At the r²SCAN+rVV10 with HSE06 band edges level, a native Mo interstitial in hexagonal ordered W₀.₅Mo₀.₅Se₂ in P6̄m2, #187 (optimal growth conditions for forming the defect) (remark: further charges may be stable) shows a formation energy at the VBM for charge state +3 of 2.57 eV, a formation energy at the VBM for charge state +2 of 3.04 eV, a formation energy at the VBM for charge state +1 of 3.54 eV and a formation energy at the VBM for charge state 0 of 4.67 eV.
At the r²SCAN+rVV10 with HSE06 band edges level, interstitial V in alpha-V2O5 in Pmmn (in the growth that favours it most) (remark: further charges may be stable) shows a formation energy at the VBM for charge state +5 of -7.52 eV, a formation energy at the VBM for charge state +4 of -6.65 eV and a formation energy at the VBM for charge state +3 of -5.29 eV.
At the r²SCAN with HSE06 band edges level, antisite Ag on the K sublattice in tetragonal KAgO in I4/mmm, #139 (optimal growth conditions for forming the defect) shows a formation energy at the VBM for charge state 0 of 0.98 eV, a formation energy at the VBM for charge state -1 of 4.05 eV and a formation energy at the VBM for charge state -2 of 7.06 eV.
At the r²SCAN with HSE06 band edges level, a native Zr interstitial in monoclinic Ca₂Zr₃O₈ in C2/m, #12 (optimal growth conditions for forming the defect) (remark: further charges may be stable) shows a formation energy at the VBM for charge state +4 of -13.95 eV, a formation energy at the VBM for charge state +3 of -10.21 eV, a formation energy at the VBM for charge state +2 of -5.83 eV, a formation energy at the VBM for charge state +1 of -1.40 eV and a formation energy at the VBM for charge state 0 of 3.16 eV.